| compound | symmetry | case | theory | result |
|---|---|---|---|---|
| Au | Fm-3m | Al on Au's site at the 1/2⟨110⟩ 60° dislocation, slip vector 1/2⟨110⟩ on (111), line sense along ⟨110⟩, one defect per 8.7 Å of dislocation length | PBEsol | distance from Al to its nearest atom (in the bulk) 2.84 Å; Löwdin charge of Al (in the bulk) -0.88 e |
| SiC | P63mc | Al on Si's site at the C core of the Frank partial of vacancy type, 4H, 1/4[0001] Burgers vector, ⟨11-20⟩ line, (0001) fault, lowest core configuration found, one defect per 12.3 Å of dislocation line | r2SCAN | distance from Al to its nearest atom (at the core, charge -1) 1.94 Å; Löwdin charge of Al (at the core, charge -1) 0.78 e; distance of its best site from the core's centre (charge -1) 2.5 Å; excess Voronoi volume of its best site in the clean core (charge -1) 10.4 % |